Simulation summary

| formula | space group | case | theory | result |
|---|---|---|---|---|
| ordered Mg₀.₅Cd₀.₅S₀.₇₅Te₀.₂₅ | No. 160 | Bi replacing Te (Bi_Te), site fraction 1/4 | DFT (r2SCAN) | unit-cell edge length a 4.190 Å; cell length c 42.02 Å; mean distance between the dopant and its 4 nearest neighbours 2.793 Å; volumetric strain based on volume per atom 0.286 % |
| Zr₃Co₈In | No. 156 | - | DFT (PBEsol) | unit-cell edge length a 4.808 Å; cell length c 7.890 Å |
| Hf4AlP | I422 | - | DFT (r2SCAN) | unit-cell edge length a 6.589 Å; cell length c 5.184 Å |
| IrCo₅Al₂ | No. 38 | - | DFT (r2SCAN) | unit-cell edge length a 4.214 Å; lattice constant b 4.994 Å; cell length c 9.068 Å |
| β-MoSi2 | P6222 | Sb substituting for Mo, 1 in 9 | DFT (r2SCAN) | unit-cell edge length a 4.675 Å; cell length c 6.608 Å; mean distance between the dopant and its 10 nearest neighbours 2.762 Å; volumetric strain based on volume per atom 4.458 % |
| TiV₃O₆ | No. 160 | Co replacing vanadium (Co_V) (site 1 of 3), site fraction 1/9 | DFT (r2SCAN) | unit-cell edge length a 6.064 Å; cell length c 18.05 Å; mean distance between the dopant and its 3 nearest neighbours 1.790 Å; volumetric strain based on volume per atom 0.028 % |
| K₂Sn₃Te₅ | No. 12 | - | hybrid DFT (HSE06) | unit-cell edge length a 16.82 Å; lattice constant b 4.505 Å; cell length c 11.94 Å; ρ_calc 4.686 g/cm^3; ⟨d_NN⟩ 3.047 Å; interaxial angle β in the conventional cell 122.8 ° |
| FePd₃ | No. 194 | Co replacing Fe (Co_Fe), site fraction 1/6 | DFT (PBEsol) | unit-cell edge length a 5.428 Å; cell length c 4.380 Å; mean distance between the dopant and its 12 nearest neighbours 2.694 Å; volumetric strain based on volume per atom -0.263 % |